Computed values

DFT-PBEsol run on Hf2Se (dihafnium selenide), slab model of the (0001) surface, about 12 Å thick, with Zr for the outermost Hf finished: ⟨dNN⟩ = 2.691 Å, geometric thickness (center to center of the outermost atoms) = 9.712 Å, minimum distance d_min from a substitution site to any atom in the rest of the slab = 2.683 Å
DFT (r2SCAN) run on IrNiCu4 (P4/mmm, tetragonal), (110) surface plane, 9.2 Å film finished: ⟨dNN⟩ = 2.465 Å, slab thickness between the outermost nuclei = 7.351 Å, separation of the closest pair of atoms = 2.385 Å
DFT-PBEsol run on CeTeCl, (001) film, about 8 Å thick, with Se for the outermost Te finished: ⟨dNN⟩ = 3.032 Å, geometric thickness (center to center of the outermost atoms) = 5.540 Å, minimum distance d_min from a substitution site to any atom in the rest of the slab = 3.224 Å
DFT-PBEsol run on Sc3In2Se6, (010) film, about 12 Å thick (on the ordered crystal's own axes), with Ga for the outermost In finished: ⟨dNN⟩ = 2.645 Å, geometric thickness (center to center of the outermost atoms) = 9.786 Å, minimum distance d_min from a substitution site to any atom in the rest of the slab = 2.922 Å
hybrid DFT (HSE06) run on RbZnI3 (C2/m, monoclinic), (001) surface plane, 5.8 Å film finished: ⟨dNN⟩ = 2.821 Å, slab thickness between the outermost nuclei = 3.184 Å, separation of the closest pair of atoms = 2.572 Å
DFT (r2SCAN) run on BaPdIn (C2/m, monoclinic), (110) surface plane, 8.8 Å film finished: ⟨dNN⟩ = 2.809 Å, slab thickness between the outermost nuclei = 7.757 Å, separation of the closest pair of atoms = 2.625 Å
DFT (r2SCAN) run on Ta4Ir (I4/m, tetragonal), (100) surface plane, 10.7 Å film finished: ⟨dNN⟩ = 2.730 Å, slab thickness between the outermost nuclei = 9.774 Å, separation of the closest pair of atoms = 2.671 Å
DFT (r2SCAN) run on CsInVCl6 (P312, trigonal), (11-20) surface plane, 13.0 Å film (remark: not the ground state) finished: ⟨dNN⟩ = 2.553 Å, slab thickness between the outermost nuclei = 12.82 Å, separation of the closest pair of atoms = 2.332 Å
DFT (r2SCAN) run on Nb2Pd (Fmmm), (100) surface, 5.4 Å film finished: ⟨dNN⟩ = 2.722 Å, slab thickness between the outermost nuclei = 3.676 Å, separation of the closest pair of atoms = 2.703 Å
DFT (r2SCAN) run on Pt5Ni4Cu (P4/mmm, tetragonal), (110) surface plane, 7.6 Å film finished: ⟨dNN⟩ = 2.572 Å, slab thickness between the outermost nuclei = 5.751 Å, separation of the closest pair of atoms = 2.558 Å
DFT (r2SCAN) run on WMo3Ru4 (P-6m2, hexagonal), (11-20) surface plane, 4.1 Å film finished: ⟨dNN⟩ = 2.516 Å, slab thickness between the outermost nuclei = 2.533 Å, separation of the closest pair of atoms = 2.421 Å
DFT (r2SCAN) run on GeSiO4 (P-421m, tetragonal), (001) surface plane, 11.2 Å film finished: ⟨dNN⟩ = 1.791 Å, slab thickness between the outermost nuclei = 9.899 Å, separation of the closest pair of atoms = 1.740 Å
DFT (r2SCAN) run on BaMg2Zn2Ge2 (R-3m), (11-20) surface, 4.5 Å film finished: ⟨dNN⟩ = 2.725 Å, slab thickness between the outermost nuclei = 2.674 Å, separation of the closest pair of atoms = 2.551 Å
DFT (r2SCAN) run on TiMo3 (Immm, orthorhombic), (010) surface plane, 8.8 Å film finished: ⟨dNN⟩ = 2.640 Å, slab thickness between the outermost nuclei = 6.575 Å, separation of the closest pair of atoms = 2.622 Å
DFT (r2SCAN) run on HfTi3Ga2 (Pmc21), (010) surface, 8.3 Å film finished: ⟨dNN⟩ = 2.670 Å, slab thickness between the outermost nuclei = 6.573 Å, separation of the closest pair of atoms = 2.601 Å
DFT (r2SCAN) run on ZrZn3 (P63/mmc, hexagonal), (0001) surface plane, 10.8 Å film finished: ⟨dNN⟩ = 2.679 Å, slab thickness between the outermost nuclei = 8.735 Å, separation of the closest pair of atoms = 2.623 Å
DFT (r2SCAN) run on CaNbRh2 (P4/mmm, tetragonal), (110) surface plane, 8.9 Å film finished: ⟨dNN⟩ = 2.700 Å, slab thickness between the outermost nuclei = 7.751 Å, separation of the closest pair of atoms = 2.519 Å
DFT-PBEsol run on NiCu3 (P-6m2), (11-20) surface, 3.7 Å film finished: ⟨dNN⟩ = 2.389 Å, slab thickness between the outermost nuclei = 2.406 Å, separation of the closest pair of atoms = 2.234 Å
hybrid DFT (HSE06) run on SrSeO4 (strontium selenate) (I41/a, tetragonal), (001) surface plane, 12.1 Å film finished: ⟨dNN⟩ = 1.799 Å, slab thickness between the outermost nuclei = 11.01 Å, separation of the closest pair of atoms = 1.635 Å
DFT (r2SCAN) run on Cu2GeSTe2 (Imm2, orthorhombic), (100) surface plane, 6.2 Å film finished: ⟨dNN⟩ = 2.340 Å, slab thickness between the outermost nuclei = 4.528 Å, separation of the closest pair of atoms = 2.212 Å
hybrid DFT (HSE06) run on HfO2 (hafnium dioxide) (Pbcn, orthorhombic), (010) surface plane, 11.4 Å film finished: ⟨dNN⟩ = 2.005 Å, slab thickness between the outermost nuclei = 10.19 Å, separation of the closest pair of atoms = 1.954 Å
DFT (r2SCAN) run on corundum-type V2O3 (R-3c), (11-20) surface, 7.2 Å film (remark: doubtful) finished: ⟨dNN⟩ = 1.908 Å, slab thickness between the outermost nuclei = 6.603 Å, separation of the closest pair of atoms = 1.805 Å
DFT-PBEsol run on FeCo3Pd3 (Imm2, orthorhombic), (100) surface plane, 5.3 Å film finished: ⟨dNN⟩ = 2.437 Å, slab thickness between the outermost nuclei = 4.070 Å, separation of the closest pair of atoms = 2.364 Å
DFT (r2SCAN) run on Au3Ag7 (C2/m, monoclinic), (110) surface plane, 7.8 Å film finished: ⟨dNN⟩ = 2.818 Å, slab thickness between the outermost nuclei = 6.834 Å, separation of the closest pair of atoms = 2.804 Å